DFT results

Q: What does DFT-PBE give for hexagonal tungsten carbide (+2.4% strain applied along the [0001] axis)?
A: The ρλ figure of merit for c-axis transport is 23.99 10⁻¹⁶ Ω m², the ΔE vs. the undeformed cell is 15.89 meV/atom and the stress along the uniaxial loading direction (positive for tension) is 20.01 GPa.

Q: What does DFT-r2SCAN give for CuAl2 (space group P-3m1) (on the lattice of NiAl2)?
A: The ρλ figure of merit for c-axis transport is 13.69 10⁻¹⁶ Ω m².

Q: What does DFT-r2SCAN give for AsAlNSb (space group R3m) (constrained to the InAlNSb lattice)?
A: The ρλ figure of merit for c-axis transport is 14.17 10⁻¹⁶ Ω m².

Q: What does DFT-PBEsol give for Ru2GeSi (space group P4/mmm)?
A: The ρλ figure of merit for c-axis transport is 17.89 10⁻¹⁶ Ω m², the Poisson's ratio (Voigt–Reuss–Hill average) is 0.323, the longitudinal wave velocity of the polycrystalline aggregate is 6.361 km/s, the vt (polycrystal) is 3.253 km/s, the elastic Debye temperature θD is 462.5 K and the mean magnitude of the group velocity on the Fermi surface is 8.493 10⁵ m/s.

Task: estimate the DFT-PBEsol result for ZrTa2C3 (space group P-3m1).
Answer: ρλ figure of merit for c-axis transport 9.781 10⁻¹⁶ Ω m²

Q: What does DFT-PBEsol give for LaCdGe (space group P6_3/mmc) (constrained to the LaAuGe lattice)?
A: The ρλ figure of merit for c-axis transport is 11.50 10⁻¹⁶ Ω m².

Task: estimate the DFT-r2SCAN result for Be (space group P63/mmc) (at 10 GPa).
Answer: ρλ figure of merit for c-axis transport 25.04 10⁻¹⁶ Ω m²

Q: What does DFT-PBEsol give for Ta2RuAg (space group I4/mmm)?
A: The ρλ figure of merit for c-axis transport is 8.376 10⁻¹⁶ Ω m².

Task: estimate the DFT-PBEsol result for tantalum carbide (space group P-62m).
Answer: ρλ figure of merit for c-axis transport 11.00 10⁻¹⁶ Ω m²

Task: estimate the DFT-PBEsol result for Ru3Mo (space group P4/mmm) (constrained to the W3Mo lattice).
Answer: ρλ figure of merit for c-axis transport 4.544 10⁻¹⁶ Ω m²

Q: What does DFT-PBEsol give for LiMg2P2 (space group I4/mmm)?
A: The ρλ figure of merit for c-axis transport is 17.45 10⁻¹⁶ Ω m².

Q: What does DFT-r2SCAN give for L12 TiPd3 (-0.8% strain applied along the [001] axis)?
A: The ρλ figure of merit for c-axis transport is 31.05 10⁻¹⁶ Ω m², the ΔE vs. the undeformed cell is 0.508 meV/atom and the stress along the uniaxial loading direction (positive for tension) is -1.362 GPa.